First-principles data

Ga<sub>2</sub>O<sub>3</sub> (amorphous), O atom (bonded to 3 Ga; 2.87 Å from the defect) at interstitial H (charge -1; as H on metal; nearest metals Ga at 1.5 Å, Ga at 2.5 Å, Ga at 2.8 Å, Ga at 3.0 Å and Ga at 3.2 Å) | LAK on r2SCAN geometries (remark: such values missed their lab check; a learned potential made the glass; usually not the lowest form at this charge; includes a lasting rearrangement of the glass; the sign means little, as η is near 1) | NQCC C_Q for ¹⁷O -3.26 MHz